Calculated properties

| Crystal | Space group | Case | experiment | Functional | Remark | Average electron effective mass [mₑ] |
|---|---|---|---|---|---|---|
| ordered In0.375Al0.625P0.75As0.25 | R3m | - | - | DFT (r2SCAN) | - | 0.37 |
| Al2Te2S3 | C2/m | - | - | optB86b-vdW | doubtful | 0.57 |
| Ti3SrBa2O9 | Cm | +3% shear strain between [001] and [100] | - | DFT (PBEsol) | - | 0.80 |
| chalcopyrite lithium aluminum ditelluride | - | on the lattice of LiGaTe2 | - | DFT (PBEsol) | - | 0.38 |
| C10H10F6IN2P | C2/m | -1.5% biaxial strain in the (100) plane | - | r²SCAN+D3(BJ) | doubtful | 2.37 |
| C6H14N2Te10 | P-1 | -0.8% uniaxial strain along [100] | - | rVV10 | - | 0.46 |
| FeLuKCl6 | P312 | - | - | DFT (r2SCAN) | doubtful | 7.01 |
| BiCdAsO5 | P-1 | +3% biaxial strain in the (001) plane | - | DFT (PBEsol) | - | 1.15 |
| Ba3As2O8 | R-3m | - | - | DFT (r2SCAN) | - | 0.43 |
| ordered Rb0.5K0.5HSO3 | P1 | +3% uniaxial strain along [001] | - | DFT (r2SCAN) | - | 1.55 |
| BiAgSiSe4 | C2 | C2 order | - | DFT (r2SCAN) | - | 1.16 |
| LaKSSe | R3m | - | - | DFT (r2SCAN) | - | 0.68 |
| ordered In0.25Ga0.75S | R3m | - | - | r²SCAN+D3(BJ) | - | 0.21 |
| cubic double perovskite strontium aluminum niobate | - | - | - | hybrid DFT (HSE06) | - | 0.87 |
| beta-SnS | Cmcm | +2% biaxial strain in the (010) plane, other dimensions held | unstrained SnS (Pnma): electron mass 0.45 m_e (density-of-states, approximate) | DFT (r2SCAN) | - | 0.25 |
| C9H11NS3 | P1 | - | - | r²SCAN+rVV10 | - | 2.85 |